First-principles data

Cu2LaSi (P63/mmc); r2SCAN; Cu quadrupolar coupling constant CQ (absolute value): 23.3 MHz; highest NQR transition frequency for Cu: 11.7 MHz
ThCaLi2S4 (P2/m); r2SCAN; Th quadrupolar coupling constant CQ (absolute value): 1119 MHz; highest NQR transition frequency for Th: 296 MHz
Ga2Zn2Ca (I4/mmm); r2SCAN; Zn quadrupolar coupling constant CQ (absolute value): 7.46 MHz; highest NQR transition frequency for Zn: 2.24 MHz; principal EFG component Vzz at the Ga site: -4.73 ×10²¹ V/m²; EFG asymmetry parameter η at the Ga site: 0.00; Ga quadrupolar coupling constant CQ (absolute value): 19.5 MHz; highest NQR transition frequency for Ga: 9.77 MHz
C14H28CoNa2O20 (P-1); r2SCAN+U+rVV10; Co quadrupolar coupling constant CQ (absolute value): 103 MHz; highest NQR transition frequency for Co: 20.6 MHz
TiSc2Rb2S6 (C2/m); r2SCAN+rVV10; Sc quadrupolar coupling constant CQ (absolute value): 0.856 MHz; highest NQR transition frequency for Sc: 0.178 MHz; principal EFG component Vzz at the Ti site: -0.38 ×10²¹ V/m²; EFG asymmetry parameter η at the Ti site: 0.56; Ti quadrupolar coupling constant CQ (absolute value): 2.26 MHz; highest NQR transition frequency for Ti: 0.469 MHz
MgGeS3O12 (R3c); r2SCAN; Ge quadrupolar coupling constant CQ (absolute value): 4.35 MHz; highest NQR transition frequency for Ge: 0.724 MHz; principal EFG component Vzz at the S site: -4.42 ×10²¹ V/m²; EFG asymmetry parameter η at the S site: 0.35; S quadrupolar coupling constant CQ (absolute value): 7.42 MHz; highest NQR transition frequency for S: 3.79 MHz
ScNaPo2 (R-3m); r2SCAN+rVV10; Sc quadrupolar coupling constant CQ (absolute value): 2.19 MHz; highest NQR transition frequency for Sc: 0.469 MHz; principal EFG component Vzz at the Po site: -0.94 ×10²¹ V/m²; EFG asymmetry parameter η at the Po site: 0.00
Ni2CoSr (R-3m); r2SCAN; Co quadrupolar coupling constant CQ (absolute value): 45.0 MHz; highest NQR transition frequency for Co: 9.64 MHz; principal EFG component Vzz at the Ni site: 2.17 ×10²¹ V/m²; EFG asymmetry parameter η at the Ni site: 0.00; Ni quadrupolar coupling constant CQ (absolute value): 8.49 MHz; highest NQR transition frequency for Ni: 4.24 MHz
Ga3Rh2MnTi3 (P-62m); r2SCAN; Ga quadrupolar coupling constant CQ (absolute value): 19.3 MHz; highest NQR transition frequency for Ga: 9.85 MHz
C14H26N2O12Zn (P-1); r2SCAN+rVV10; Zn quadrupolar coupling constant CQ (absolute value): 11.7 MHz; highest NQR transition frequency for Zn: 3.29 MHz
BeEuH4 (Pnma); r2SCAN; Be quadrupolar coupling constant CQ (absolute value): 0.191 MHz; highest NQR transition frequency for Be: 0.097 MHz
AlZn2MgBa (I-4m2); r2SCAN; Mg quadrupolar coupling constant CQ (absolute value): 2.51 MHz; highest NQR transition frequency for Mg: 0.754 MHz; principal EFG component Vzz at the Zn site: 3.09 ×10²¹ V/m²; EFG asymmetry parameter η at the Zn site: 0.72; Zn quadrupolar coupling constant CQ (absolute value): 9.10 MHz; highest NQR transition frequency for Zn: 2.52 MHz
RuTlLiCl6 (P312); r2SCAN+rVV10; Cl quadrupolar coupling constant CQ (absolute value): 34.5 MHz; highest NQR transition frequency for Cl: 17.5 MHz
InAuPdBa (R3m); r2SCAN; Pd quadrupolar coupling constant CQ (absolute value): 138 MHz; highest NQR transition frequency for Pd: 41.3 MHz; principal EFG component Vzz at the In site: 19.0 ×10²¹ V/m²; EFG asymmetry parameter η at the In site: 0.00; In quadrupolar coupling constant CQ (absolute value): 354 MHz; highest NQR transition frequency for In: 59.0 MHz
NbTi2HfN4 (P2/m); r2SCAN; Nb quadrupolar coupling constant CQ (absolute value): 7.73 MHz; highest NQR transition frequency for Nb: 1.26 MHz
Ba2MgF6 (P21/c); r2SCAN; Mg quadrupolar coupling constant CQ (absolute value): 3.67 MHz; highest NQR transition frequency for Mg: 1.05 MHz
C4H16Cl6N2Ti (Pnnm); r2SCAN+rVV10; Ti quadrupolar coupling constant CQ (absolute value): 0.947 MHz; highest NQR transition frequency for Ti: 0.195 MHz
Rb2Mg3S4 (Ibam); r2SCAN+rVV10; S quadrupolar coupling constant CQ (absolute value): 2.01 MHz; highest NQR transition frequency for S: 1.03 MHz
BiNi2S (Pmma); r2SCAN+rVV10; S quadrupolar coupling constant CQ (absolute value): 3.88 MHz; highest NQR transition frequency for S: 2.15 MHz
TaCu2RbTe4 (Ama2); r2SCAN+rVV10; Ta quadrupolar coupling constant CQ (absolute value): 265 MHz; highest NQR transition frequency for Ta: 56.6 MHz
InPt5Sb (P4/mmm); r2SCAN; Sb quadrupolar coupling constant CQ (absolute value): 22.6 MHz; highest NQR transition frequency for Sb: 6.77 MHz
ZrPdPt4 (C2/m); r2SCAN; Pd quadrupolar coupling constant CQ (absolute value): 137 MHz; highest NQR transition frequency for Pd: 40.8 MHz
VNiTe2 (Pmna); r2SCAN+rVV10; V quadrupolar coupling constant CQ (absolute value): 2.97 MHz; highest NQR transition frequency for V: 0.629 MHz
PaSc3Cs3Se8 (R-3m); r2SCAN+rVV10; Sc quadrupolar coupling constant CQ (absolute value): 1.80 MHz; highest NQR transition frequency for Sc: 0.378 MHz